Simulation summary

Crystal & Case & Method & Remark & Quadrupole coupling C_Q of ¹⁷O [MHz] & Field-gradient asymmetry η \\
\hline
low-density non-crystalline InGaZnO₄ (mass density 5.53 g/cm³) & O atom (bonded to 2 In and 1 Zn; 2.88 Å from the defect) at an O vacancy (charge +2; the missing O was bonded to 2 In and 1 Zn; nearest metals In at 2.2 Å, In at 2.4 Å, Zn at 2.6 Å, Zn at 3.7 Å and Zn at 3.7 Å) & r2SCAN & such values missed their lab check; a learned potential made the glass & 4.53 & 0.81 \\